First-principles data

Compound, Symmetry, Method, Mean atomic volume [A^3/atom]
Fe13Pt3, Amm2, r2SCAN, 12.7
Nb₅Fe₃, Cmmm, r2SCAN, 15.6
IrSiO₄, P2₁, r2SCAN, 11.0
K₂VO(SeO₄)₂, Cc, r2SCAN, 15.7
Pd₂HfO₆, Pmn2₁, r2SCAN, 11.6
MgCoCu, Imma, r2SCAN, 13.8
Zr2MoO7, P21/c, r2SCAN+rVV10, 12.1
Sn₂GeAs₄, P1, r2SCAN+rVV10, 22.7
ScTiSbO₆, P6₃22, r2SCAN+rVV10, 11.6
ordered W₀.₅Mo₀.₅N₂, C2, r2SCAN, 16.4
Ni₁₀Re₂O₁₇, P-3, r2SCAN+U, 11.5
YScB₂O₆, P-1, r2SCAN, 10.2